Simulation summary

## (11-20) trigonal V2Nb2CN3 surface in P3m1, thickness t = 7.2 Å
r²SCAN results
remark: doubtful
net magnetic moment μ: 0.28 Bohr magnetons per atom